Simulation summary

harmonic transition-state theory on RPBE//rev-vdW-DF2 run on the reaction ZrCpCl3* → Zr(cyclo[CCHCHCHCH])Cl3* + H* on Si-terminated ZrSi2(021) (axes c < a < b) (remark: the barrier may be too low, as DFT didn't follow the whole path) finished: log10 kb (s⁻¹ per site, unit coverages) at 300 °C = -0.5, log10 of the reactive sticking coefficient at 300 °C = -17.5
r2SCAN + Kubo-Greenwood on PBEsol geometries run on cubic Rh (Fm-3m, No. 225), random distribution of Ga on the Rh sublattice, 12.0 defects per 100 lattice sites, static lattice, directionally averaged finished: residual electrical resistivity = 41.5 μΩ-cm, residual electrical resistivity normalized by defect concentration = 3.5 μΩ cm per % of sites
ωB97M-V//r2SCAN+rVV10 run on Ge(110) with every top Ge atom bearing a single F, etch step (*Ge)(*GeF)2GeF + NH3(g) → (*Ge)(*GeF)2Ge(NH2) + HF(g) (NH3 replacing F), in-plane supercell area: 1.36 nm2 (remark: not checked against measurements) finished: E_ads before reaction (negative = bound) = -0.92 eV, reaction energy from the separated reactants to the separated products = 0.09 eV, most favorable ΔEr among the sites examined, with reactants and products both at infinite separation = 0.04 eV, reaction energy from the separated reactants to the adsorbed products, before desorption = -0.29 eV, E_des of the gaseous product = 0.38 eV
PBEsol run on SrZrO3 (perovskite, 8 f.u. cell, 1 Ce in place of Zr), P-1, relaxed at zero stress, pseudocubic axes a ≤ b ≤ c, monodomain, mechanically clamped response at 0 K (remark: the same calculation in r2SCAN+rVV10 missed its lab check) finished: minimum principal static relative permittivity = 34.2, intermediate principal value of the static permittivity tensor = 35.2, largest principal static dielectric constant = 44.2